Calculated properties

Calculations on S replacing O in monoclinic HfO₂ (on the O site with 3 Hf neighbours at a mean 2.08 Å, net spin 0 μB at charge +6 and 1 μB at charge +5, in a metastable form at charge +5) with r2SCAN (remark: it has rearranged away from the named sites; the same atoms are lower as another defect; one charge is never the lowest (negative U); an unsure charge correction; the carrier changes its orbital on the way; the host also self-traps holes; such barriers missed their lab check, and real ones can be far lower) yield a hole capture barrier Eb (classical, CCD, initial charge state q = +5) of 0.06 eV and a Marcus hole-capture barrier, q = +5 of 0.00 eV.